First-principles data

[LAK] orthorhombic K2MnS2 (space group Ibam): net moment = 1.00 μB/atom
[SCAN] LuCo (space group R-3m): net moment = 0.50 μB/atom
[AK13] monoclinic SrCaFeN2 (space group C2/m), uniaxial [100] strain of -1.5%: net moment = 0.00 μB/atom
[TM] orthorhombic FePd3Au (space group Cmcm): net moment = 0.82 μB/atom